Computed values

The reaction Ga-O + H2O → Ga-OH + H-O of one molecule with one Ga-O bond in Ga2O3 in the amorphous state (local geometry of one bond selected for a low transition state: length 1.89 Å, Ga–O–Ga angles involving it 103° and 118°, 5 O nearest neighbours at the attacked Ga, 3 Ga at the leaving O) was studied in r²SCAN on r²SCAN+rVV10 geometries (remark: the same calculation in r2SCAN+rVV10 missed its lab check on reaction energies; a learned potential made the glass; other bonds change too; the search is unsure in glasses with a metal), where its reaction energy relative to the gas-phase molecule and the pristine glass (negative = exothermic) equals -0.43 eV.

the loss of one F atom from adsorbed CFC(O)O to the Ir(111) surface, leaving CC(O)O* and F* was studied in optB88-vdW//rev-vdW-DF2 (remark: not checked against measurements), where its ΔEr (each adsorbed species calculated separately) equals -0.02 eV.

the conversion of Ru(CH3CH(CH2)CH3)Cl3* + H* to RuCl3* + CH3CH(CH3)CH3* over the Al-terminated (100) surface of RuAl was studied in r²SCAN+rVV10//rev-vdW-DF2 (remark: this method puts whole depositions too far uphill; a bond is so stretched that an adsorbate may be little more than its pieces), where its ΔEr (each adsorbed species calculated separately) equals 0.32 eV.

Within RPBE//rev-vdW-DF2, CH2NH2* dissociation into CH2* and NH2* on the Al/Sc-terminated Al3Sc(111) surface (remark: not checked against measurements) is found to have a ΔEr (each adsorbed species calculated separately) of -0.93 eV.

Within HSE06-D3(BJ)//r²SCAN+rVV10, the reaction Si-H* + TiBr4 → Si-Br* + TiHBr3 on Si(100)-(2×1), with one H on each dimer atom (1.18 nm² cell) (remark: not checked against measurements) is found to have a ΔE, separated reactants → adsorbed products of 0.16 eV, a ΔEr for non-interacting reactants going to non-interacting products of 0.81 eV and a product desorption energy of 0.65 eV.

SiBr2N(CH3)2(ads) → SiBrN(CH3)2(ads) + Br(ads) on Si-terminated TaSi2(10-12) was studied in rev-vdW-DF2 (remark: not checked against measurements), where its ΔEr (each adsorbed species calculated separately) equals -0.43 eV.

The reaction HCOOH → O2CH* + H* (by O-H scission) on bare W(110) (1.13 nm² cell) was studied in RPBE//r²SCAN+rVV10 (remark: not checked against measurements), where its ΔE, separated reactants → adsorbed products equals -1.71 eV.

the reaction CH3C(O)CHC(CH2)O* → CH3C(O)CHCCH2* + O* on Si-terminated NiSi2(111) was studied in rev-vdW-DF2 (remark: not checked against measurements), where its ΔEr (each adsorbed species calculated separately) equals 0.05 eV.